First-principles data

compound & symmetry & system & method & remark & result \\
\hline
BaZn2 & #74 & - & r²SCAN & - & a-axis length 5.051 Å; unit cell dimension b 8.120 Å; c-axis length 7.534 Å \\
In3Al5N8 & Cm & Sc substituting for In (site 3 of 3), 1 in 9 & r²SCAN & - & a-axis length 12.00 Å; unit cell dimension b 3.245 Å; c-axis length 11.38 Å; average distance from the dopant site to its 4 nearest neighbors 2.056 Å; change in average atomic volume -0.342 % \\
InSbSe3 & - & two-dimensional (2D) nanosheet & r²SCAN & - & a-axis length 3.946 Å; unit cell dimension b 6.927 Å; thickness between the outermost atoms 6.942 Å \\
TiIrO4 & #31 & - & r²SCAN & - & a-axis length 3.066 Å; unit cell dimension b 9.126 Å; c-axis length 4.531 Å; ρ 7.967 g/cm^3; average nearest-neighbor distance 1.961 Å; shortest interatomic contact 1.949 Å \\
L12 TiIr3 & Pm-3m & Cu substituting for Ir, 1 in 24 & r²SCAN & - & a-axis length 3.846 Å; average distance from the dopant site to its 12 nearest neighbors 2.716 Å; change in average atomic volume -0.419 % \\
LaRh2Si2N & #139 & - & r²SCAN & - & a-axis length 4.029 Å; c-axis length 11.72 Å; ρ 7.242 g/cm^3; average nearest-neighbor distance 2.121 Å; shortest interatomic contact 1.728 Å \\
La2Cu3Ga4Ge & #115 & - & r²SCAN & - & a-axis length 4.251 Å; c-axis length 10.33 Å \\
CsCl-type VRu & - & Hf incorporated on the Ru sublattice (Hf_Ru), 6.25% Hf & r²SCAN & - & a-axis length 2.999 Å; average distance from the dopant site to its 8 nearest neighbors 2.622 Å; change in average atomic volume 1.316 % \\
Cr2WMoN4 & #156 & Sn incorporated on the Cr sublattice (Sn_Cr) (site 2 of 4), 8.33% Sn & GGA-PBEsol & doubtful & a-axis length 2.796 Å; c-axis length 21.71 Å; average distance from the dopant site to its 6 nearest neighbors 2.205 Å; change in average atomic volume 2.707 % \\
Sr3AlO4H & #140 & N incorporated on the O sublattice (N_O), 1 in 16 & r²SCAN & - & a-axis length 6.753 Å; c-axis length 11.22 Å; mean distance between the dopant and the closest atom 1.859 Å; change in average atomic volume 0.872 % \\
21R-silicon carbide & #160 & Pd incorporated on the Si sublattice (Pd_Si) (site 7 of 7), 14.3% Pd & r²SCAN & - & a-axis length 3.075 Å; c-axis length 54.62 Å; average distance from the dopant site to its 4 nearest neighbors 2.080 Å; change in average atomic volume 3.099 % \\
K2SnHfSe4 & #10 & In incorporated on the Sn sublattice (In_Sn), 1 in 4 & r²SCAN & - & a-axis length 7.339 Å; unit cell dimension b 4.068 Å; c-axis length 7.816 Å; average distance from the dopant site to its 6 nearest neighbors 2.907 Å; change in average atomic volume -0.789 % \\
In3Al4AsSb6 & #160 & - & r²SCAN & - & a-axis length 4.436 Å; c-axis length 76.16 Å \\
hexagonal Pd2Ge & #189 & Al incorporated on the Pd sublattice (Al_Pd) (4-fold site), 8.33% Al & r²SCAN & - & a-axis length 7.038 Å; c-axis length 3.160 Å; average distance from the dopant site to its 4 nearest neighbors 2.635 Å; change in average atomic volume 0.300 % \\
In2AlBAs4 & Amm2 & - & r²SCAN & - & a-axis length 3.988 Å; unit cell dimension b 7.979 Å; c-axis length 11.56 Å \\
MgRh2PdB & #10 & Li incorporated on the Pd sublattice (Li_Pd), 1 in 6 & r²SCAN & - & a-axis length 4.077 Å; unit cell dimension b 4.077 Å; c-axis length 4.116 Å; average distance from the dopant site to its 2 nearest neighbors 2.009 Å; change in average atomic volume -0.497 % \\
LaPtInGa2 & #129 & - & r²SCAN & - & a-axis length 4.438 Å; c-axis length 10.94 Å; ρ 9.064 g/cm^3; average nearest-neighbor distance 2.717 Å; shortest interatomic contact 2.429 Å \\
BaAuSn3 & #107 & In incorporated on the Au sublattice (In_Au), 1 in 5 & r²SCAN & - & a-axis length 5.147 Å; c-axis length 11.08 Å; average distance from the dopant site to its 5 nearest neighbors 2.950 Å; change in average atomic volume 2.474 % \\
Sc2InGaN4 & #47 & - & r²SCAN & - & a-axis length 3.142 Å; unit cell dimension b 4.528 Å; c-axis length 6.327 Å \\
Ga2TeS & - & two-dimensional (2D) nanosheet & r²SCAN & - & a-axis length 3.855 Å; thickness between the outermost atoms 4.742 Å \\
BaZn2GeSi & #107 & La incorporated on the Ba sublattice (La_Ba), 1 in 5 & r²SCAN & - & a-axis length 4.490 Å; c-axis length 10.22 Å; average distance from the dopant site to its 18 nearest neighbors 3.433 Å; change in average atomic volume -1.834 % \\
RbVN2 & #227 & As incorporated on the N sublattice (As_N), 1 in 16 & r²SCAN & doubtful: the cell's symmetry or starting geometry may have kept it from a lower structure & a-axis length 8.382 Å; average distance from the dopant site to its 2 nearest neighbors 2.266 Å; change in average atomic volume 5.075 % \\
B20 nickel monosilicide & - & Cd incorporated on the Ni sublattice (Cd_Ni), 1 in 16 & r²SCAN & - & a-axis length 4.529 Å; average distance from the dopant site to its 7 nearest neighbors 2.628 Å; change in average atomic volume 4.397 % \\
Al2AsSb & #156 & - & HSE & - & a-axis length 4.180 Å; c-axis length 13.77 Å; ρ 3.994 g/cm^3; average nearest-neighbor distance 2.532 Å; shortest interatomic contact 2.474 Å \\